Computed values

compound	space group	theory	remark	computed Eg [eV]
SrPtO3	Cmcm	HSE06	-	2.8
CsPr2Ag3Te5	Cmcm	HSE06	4f levels left out	1.5
weberite-type Gd3NbO7	Cmcm	HSE06	-	4.1
Bi2MgO4	P42/mbc	HSE06	-	3.4
AcCuZnP2	P3m1	HSE06	-	0.6
LuSeBr	Pmmn	HSE06	-	3.1
C6H7ClCoN2O3	P21/c	HSE06	-	3.2
Na3PdO4	P2/c	HSE06	-	0.6
Li8PdO6	R-3	HSE06	-	3.5
Cd5Te4S	R3m	HSE06	-	1.1
HgF	I4/mmm	HSE06	-	2.0
Ni14IrGe	Amm2	r2SCAN	-	0.0